First-principles data

m-HfO2, Vac(O)-Zr(Hf) complex, on the O site with 3 Hf neighbours at a mean 2.08 Å, net spin 0 μB at charge +2 and 1 μB at charge +1 / HISS (remark: such values missed their lab check) / relaxation energy (charge +2, from the geometry of charge +1): 1.30 eV / Huang Rhys factor (charge +2, from the geometry of charge +1): 39 / effective phonon energy (charge +2, along the +2/+1 configuration coordinate): 29 meV / relaxation energy (charge +1, from the geometry of charge +2): 1.28 eV / Huang Rhys factor (charge +1, from the geometry of charge +2): 38 / effective phonon energy (charge +1, along the +2/+1 configuration coordinate): 29 meV